According to HSE06 on r2SCAN geometries, a Zn atom (bonded to 4 O; 3.12 Å from the defect) at an O vacancy with one H 3.1 Å away (charge -1; as H on metal; the missing O was bonded to 1 In, 1 Ga and 2 Zn; the metals nearest to the vacant site are In at 1.7 Å, In at 2.1 Å, Zn at 2.2 Å, Ga at 2.7 Å and Zn at 3.2 Å) in amorphous mixed oxide of indium, gallium and zinc in the atomic proportions 1:1:2 (remark: such values missed their lab check; a learned potential made the glass; metals trap two of the electrons, and in HSE06 such forms are almost never as stable as charge +1; includes a lasting rearrangement of the glass) has a quadrupole coupling C_Q of ⁶⁷Zn of -16.6 MHz.

At the PBEsol + non-self-consistent spin-orbit coupling on rescaled r2SCAN geometries level, an unsupported Ø 0.45 nm nanowire with [2-1-10] axial orientation, made of rhenium (space group P6_3/mmc) (periodic cell containing 3 atoms) (remark: functionals differ widely on its moments) shows a density of states at the Fermi level of 1.69 states/(eV atom).

According to RPBE//rev-vdW-DF2, HfCp2Cl adsorbed on Si-terminated HfSi(210) (axes b < c < a) (remark: the same calculation in rev-vdW-DF2 missed its lab check) has a formation energy (against Hf(s), CH4(g), HCl(g) and H2(g)) of 10.10 eV.

According to ωB97M-V//r2SCAN+rVV10, the ligand transfer F* + AlCl(CH3)2 → CH3* + AlFCl(CH3), which hands CH3 to a top Zn atom (originally bonded to 5 F; already with 1 CH3 in place of as many F) on (110) ZnF2 (1.65 nm^2 surface supercell) (remark: r2SCAN+rVV10 missed its lab check on barriers; a higher saddle may lie on the way; a lower path may exist; other bonds change too; the barrier may be largely the molecule's release from another site; the ligand ends on another atom) has an overall barrier (largest rise from any state to a later one, desorption included) of 2.19 eV.

According to harmonic transition-state theory on r2SCAN+rVV10//rev-vdW-DF2, HCHO(ads) → HCO(ads) + H(ads) on Mo(110) at a Cl precoverage of 8.9 nm⁻² (cell cross-section 1.12 nm^2) (remark: the same calculation in rev-vdW-DF2 missed its lab check on clean surfaces' barriers; the layer rearranges into a higher form than its reference, and a lower one may exist; any barrier to entering the layer is left out) has a log10 of the reaction probability per collision from the gas (300 °C, if the layer doesn't block it) of -1.1.

According to RPBE on rescaled r2SCAN geometries (VASP), interstitial F at the intrinsic stacking fault on (111) in Au (space group Fm-3m) (remark: not checked against measurements) has a segregation energy (on the lowest site in the fault, negative if bound) of 0.011 eV.

At the HSE06 on r2SCAN geometries level, an In atom (with a share of the trapped electrons; neighbours O at 2.09, 2.10 and 2.18 Å; nearest metal In at 2.81 Å; 2.47 Å from the defect) at an O vacancy holding one H (charge -1; as H on metal; the missing O was bonded to 3 In and 1 Zn; nearest metals Zn at 2.1 Å, In at 2.3 Å, In at 2.5 Å, In at 2.5 Å and In at 2.8 Å) in InGaZnO4 in a low-density amorphous state at 5.53 g/cm³ (remark: such values missed their lab check, which had only other elements; a learned potential made the glass; it may ionize in a larger cell; metals trap two of the electrons, and in HSE06 such forms are almost never as stable as charge +1) shows a quadrupole coupling C_Q of ¹¹⁵In of 307 MHz and a field-gradient asymmetry η of 0.51.

According to HSE06, N_O point defect close to the interface of amorphous HfO2 on amorphous SiO2 (a-HfO2 side, 1.3 Å from interface 1, site with 3 Hf nearest neighbors) (remark: one site in one model) has a net spin moment (charge state +4) of 1 μB, a length of the N atom's shortest bond, to O (charge state +4) of 1.282 Å, an intrinsic atomic orbital (IAO) charge of the N atom (charge state +4) of 0.11 e and a largest Hirshfeld spin of one atom, on N (charge state +4) of 0.55 μB.

At the PBEsol ΔSCF on r2SCAN geometries level, a Be–Be defect pair (Be_i–Be_Ga) in wurtzite gallium mononitride (space group P6_3mc) (charge +1, atom: Be with 3 N at 1.59 to 1.77 Å and 1 Be at 1.90 Å, part of the defect) (remark: such values missed their lab check, which had only other elements) shows a core-level Be 1s binding-energy shift (relative to Be on Ga's site at charge -1) of 1.49 eV.

According to HSE06, substitutional Mo on the Ge site in rutile germanium(IV) oxide (charge 0, spin 1, about D2h symmetry, nucleus: O with 3 Ge at 1.87 to 1.92 Å, 3.46 Å from the atom with the most spin, mean of 4 alike) has a net p spin on the atom (in its PAW sphere) of 0.003 electrons.

According to HISS, a Si vacancy with added 3 H near the interface of pseudomorphic Si0.75Ge0.25 on Si(001) (located in Si, interface 1 at a distance of 3.4 Å) (remark: one site in one model; one charge is only metastable; the same calculation in HSE06 missed its lab check) has a transition level above valence band of Si0.75Ge0.25 (+1/0) of -0.02 eV.

At the rev-vdW-DF2 level, AlI2 adsorbed on the Al-terminated Ni2Al3(10-11) surface (remark: some starts fell apart, so it may be short-lived) shows a shortest bond from adsorbate Al to surface Al of 2.62 Å, a shortest bond from adsorbate I to surface Al of 2.78 Å and a longest Al-I bond length within the adsorbate of 2.79 Å.

At the rev-vdW-DF2//r2SCAN+rVV10 level, the reaction O-H* + MgCp2 → O-Mg(C5H5)* + CpH (first ligand exchange) on hydroxylated monoclinic ZrO2(-111), with 4.5 bridging OH per nm² (1.33 nm² cell) (remark: r2SCAN+rVV10 missed its lab check on barriers; a higher saddle may lie on the way) shows a transition-state energy (relative to the separated reactants) of -0.94 eV and a reverse barrier (from the adsorbed products) of 0.37 eV.

According to PBEsol on HSE06 geometries, P on Si's site next to Y on Zr's site in ZrSiO4 (space group I41/amd) (charge +1, spin 1/2, about Cs symmetry, nucleus: Si with 4 O at 1.59 to 1.69 Å, 1.69 Å from the atom with the most spin) has a net spin on the atom (in its Voronoi cell) of -0.007 electrons.

At the r2SCAN level, a N–N defect pair (N_i–N_C) in 4H-carborundum (at the h site of C, total magnetic moment 1 μ_B for q = +1 and 0 μ_B for q = 0, metastable configuration for q = +1) (remark: one charge would lose its carrier to a band) shows a mass-weighted displacement ΔQ between the charge states (+1/0) of 0.87 amu^½ Å and a largest displacement of an atom between the charge states (+1/0) of 0.10 Å.

At the r2SCAN+rVV10 level, Mo(C6H6)2 on Ru(0001) bearing a (2×2) quarter layer of O at hcp sites (intact molecule, surface coverage 0.99 nm^-2) (remark: partly dissociated, with a bond stretched by over 18%; at best metastable, as a reacted form is lower in r2SCAN+rVV10; a bond of the surface opens) shows a largest change in C-C bond length on adsorption of -0.046 Å.

At the HSE06 level, substitutional Pt on the Al site in wurtzite aluminium nitride (space group P6_3mc) (charge +1, spin 1, about C3v symmetry, nucleus: N with 3 Al at 1.88 to 1.91 Å and 1 Pt at 2.05 Å, 2.05 Å from the atom with the most spin, mean of 3 alike) shows a net p spin on the atom (in its PAW sphere) of 0.184 electrons.

At the r2SCAN+rVV10 level, the reaction HI(g) → I(surface) + 1/2 H2(g) on CoSi2(111) (Si/Co/Si trilayer termination) + 8.2 I/nm² (adsorbed on the bare surface) (1.10 nm^2 surface supercell) (remark: not checked against measurements) shows a mean reaction energy (from zero up to this coverage) of -1.39 eV.

According to r2SCAN+rVV10 on rescaled r2SCAN geometries, a He interstitial defect in dinickel silicide (space group Pnma) (most stable site, He next to 2 Ni, host Ni displaced off the lattice sites, He taken from He gas) (remark: not checked against measurements) has a solution energy (without zero-point energy) of 4.83 eV and a solution energy (with zero-point energy from r2SCAN) of 4.95 eV.

At the rev-vdW-DF2//r2SCAN+rVV10 level, the ligand transfer O* + PF5 → O-PF4* + F*, which hands F to a top Si atom (originally bonded to 4 O) on amorphous SiO2 with 1.4 free OH per nm² (1.45 nm² cell) (remark: not checked against measurements; one patch of a glass that a learned potential made; other bonds change too; the site is in a strained three-membered ring; the surface is metastable, as it has a lower form) shows a reverse barrier of 1.84 eV.

According to r2SCAN, Mg-doped Σ7 (321)[-111] symmetric tilt grain boundary in fcc Ir (on the Ir site under the strongest compression, 1 solute/0.83 nm²) (remark: this method missed its lab check) has a segregation energy from a substitutional site in bulk Ir (negative if bound) of 0.25 eV.

According to PW6B95-D3(BJ)//ωB97X-D3(BJ), the gas-phase protolysis Rh(MeCp)(chd) + HBr → Rh(chd)Br + MeCpH (MeCpH: 1-methylcyclopentadiene, chd: 1,3-cyclohexadiene) (remark: the same calculation in ωB97M-V missed its lab check on activation energies; the saddle lies below the separated products; a lower saddle may exist) has an activation enthalpy at 298 K (from separated reactants, singlet path) of 57.7 kJ/mol.

According to harmonic transition-state theory on RPBE//rev-vdW-DF2, the step N2H4* → NH2NH* + H* on hfac-precovered Rh(111) (1.3 hfac/nm²) (1.57 nm² cell, hfac: hexafluoroacetylacetonate) has a log10 of the forward rate constant in s⁻¹ (200 °C) of 3.2, a log10 of the forward rate constant in s⁻¹ (300 °C) of 4.9, a log10 of the forward rate constant in s⁻¹ (400 °C) of 6.2 and a log10 of the backward rate constant in s⁻¹ (300 °C, per site at unit coverages) of 2.6.

According to LDA, a bilayer of ZrSSe (Se-Zr-S from the bottom) on GaSe sliding from AbbA BaC to AbbA CbA stacking (site order bottom to top, uppercase = anion, coherently strained layers) (remark: not checked against measurements) has a lattice constant of 3.683 Å, a change in the electrostatic potential step (vacuum above minus below) of -91.7 mV, a switchable 2D polarization (half the magnitude of the change in the vertical dipole per area) of 0.406 pC/m, a sliding barrier (out of AbbA CbA stacking) of 31.79 meV per unit cell, a sliding barrier per area (out of AbbA CbA stacking) of 2.706 meV/Å² and a sliding barrier (out of AbbA BaC stacking) of 5.39 meV per unit cell.

According to r2SCAN ΔSCF, an O atom (neighbours Ga at 1.82 Å (which has 4 O), In at 2.10 Å (4 O), In at 2.14 Å (5 O); 2.39 Å from the defect) at an O vacancy (charge 0; the missing O was bonded to 2 In and 1 Ga; nearest metals Ga at 1.6 Å, In at 1.8 Å, In at 2.5 Å, In at 3.3 Å and In at 3.5 Å) in amorphous mixed oxide of indium, gallium and zinc in the atomic proportions 4:1:1 (remark: not checked against measurements; a learned potential made the glass) has a core-level O 1s binding-energy shift (relative to its element's mean in the defect-free film) of 0.33 eV.

At the DD-PBE0 on HSE06 geometries level, N on O's site next to a vacancy of In in bixbyite In2O3 (space group Ia-3) (charge +1, spin 1/2, on the In site with 6 O at a mean 2.19 Å, about C1 symmetry, nucleus: N with 2 O at 1.36 to 1.37 Å, part of the defect and with the most spin) (remark: this charge is never the stable one) shows an isotropic ¹⁴N hyperfine coupling a of 45.5 MHz, an axial ¹⁴N hyperfine coupling b (A∥ = a + 2b) of 43.1 MHz, a quadrupole coupling eQVzz/h of ¹⁴N of 5.11 MHz and a net spin on the atom (in its Voronoi cell) of 0.709 electrons.

According to r2SCAN ΔSCF on r2SCAN+rVV10 geometries, a C atom (bonded to 3 H and Si; C-Si 1.83 Å; one of 2 alike) of intact adsorbed SiMe3Cl on bare β-Si3N4(10-10) (coverage 0.76 per nm²) (remark: not checked against measurements; at best metastable, as a reacted form is lower) has a core-level C 1s binding-energy shift (relative to C bonded to 3 H and Si in gaseous SiMe3Cl) of -0.02 eV, an initial-state part of the C 1s shift (relative to C bonded to 3 H and Si in gaseous SiMe3Cl) of 1.07 eV and a final-state (screening) part of the C 1s shift (relative to C bonded to 3 H and Si in gaseous SiMe3Cl) of -1.09 eV.

At the HISS level, substitutional Co on the Zn site in wurtzite zinc monoxide (total magnetization (μB): 4 for q = +1, 3 for q = 0) (remark: such values missed their lab check) shows a vertical emission energy if radiative (electron capture at charge +1) of 1.22 eV, a vertical photoionization energy (electron release from charge 0) of 3.23 eV, a vertical emission energy if radiative (hole capture at charge 0) of 0.23 eV and a vertical photoionization energy (hole release from charge +1) of 2.24 eV.

According to TASK, interstitial hydrogen near the interface of SiO2 on (001) Si under a biaxial compression of 1.5% (5.7 Å deep in the amorphous SiO2 measured from interface #1, number of bonds: 1 to O for charge +1 e, 1 to Si for charge -1 e) (remark: one site in one model; one charge is only metastable; its depth differs with its charge; the same calculation in HSE06 missed its lab check) has a transition level above valence band of Si (0/-1) of -0.10 eV.

At the r2SCAN with a full core hole level, an O atom (neighbours Ga at 1.87 Å (which has 5 O), In at 2.07 Å (6 O), In at 2.07 Å (5 O)) in a-In-Ga-O (cation ratio In:Ga = 2:1) (melt-quench model no. 8, without defects, 1 eV smearing, energy calibration from the experimental ZnO peak position) (remark: such values missed their lab check; a learned potential made the glass) shows an onset of the O K-edge absorption (where the cross-section reaches 0.25 Mb) of 532.17 eV, a centroid of the O K-edge absorption (over 528 to 548 eV) of 538.89 eV, a peak energy of the O K-edge absorption (1st of 3 peaks) of 534.0 eV, a peak energy of the O K-edge absorption (2nd of 3 peaks) of 540.8 eV and a peak energy of the O K-edge absorption (3rd of 3 peaks) of 544.9 eV.

According to HSE06 on r2SCAN geometries, an O atom (bonded to 2 In and 1 Ga; 3.68 Å from the defect) at interstitial H (charge -1; as H on metal; nearest metals In at 1.7 Å, In at 2.3 Å, Ga at 3.0 Å, In at 3.1 Å and Ga at 3.1 Å) in amorphous In-Ga oxide (In:Ga = 1:2) (remark: such values missed their lab check; a learned potential made the glass; usually not the lowest form at this charge) has a quadrupole coupling C_Q of ¹⁷O of 4.28 MHz.

At the LAK on r2SCAN geometries level, an O atom (bonded to 3 In; 2.75 Å from the defect) at an O vacancy (charge 0; the missing O was bonded to 3 In; nearest metals In at 1.6 Å, In at 2.2 Å, In at 2.6 Å, In at 2.8 Å and Ga at 3.0 Å) in a-In-Ga-O (cation ratio In:Ga = 3:1) (remark: such values missed their lab check; a learned potential made the glass) shows a quadrupole coupling C_Q of ¹⁷O of 4.91 MHz.